Calculated properties

HoCu4Au (F-43m, no. 216) by DFT-r2SCAN -> imaginary part of the interband dielectric function at 3 eV 12, imaginary part of the interband dielectric function at 5 eV 7.3